Simulation summary

V-Ni-Pt compound VNi5Pt6 [Cmmm, orthorhombic] by r2SCAN -> volume 13.2 Å³/atom
K8I4BrCl3 [R-3m, rhombohedral] by r2SCAN+rVV10 -> volume 36.9 Å³/atom
thallium praseodymium bismuth sulfide Tl2PrBiS4 [P2/m, monoclinic] by r2SCAN+rVV10 -> volume 27.5 Å³/atom
TiW7 [R-3m] by r2SCAN -> volume 15.8 Å³/atom